DFT results

the aqueous cleavage of the Ti-N bond of Ti(NH2)3-NHTi(NH2)3 (a cluster model of a nitrogen-rich nitride of Ti) by HF with H3O⁺, 3 further explicit waters, etchant at 1 mol/L, its parts already together, a path on which the metal first binds the new group
functional: LC-ωPBE-D3(BJ)/SMD//B3LYP-D4
remark: this method missed its lab check; the metal has fewer neighbors than in many solids, so may react far more easily than its film; the metal may hold too few waters; ωB97M-V's barriers on metals are below measured ones; forms with a further bridge, which can be much lower, were left out
free energy of activation ΔG$_{act}$ (25 °C, max. rise from reactants or any prior minimum): 51.8 kJ mol⁻¹
base-10 logarithm of the per-bond Eyring rate in s⁻¹ at 25 °C and a pre-associated etchant concentration of 1 mol L⁻¹: 3.7